optPBE-vdW run on TiPd3Zn2 (P4/mmm), neutral Pd vacancy (next to 4 Pd and 8 Zn), 24-atom cell finished: mean density of states in a window of roughly ±0.4 eV centred on EF = 0.579 states/eV per atom, DOS spin polarization near EF = 2.15 %, total magnetic moment per cell = 1.857 μ_B, maximum site-projected spin moment = 0.363 μ_B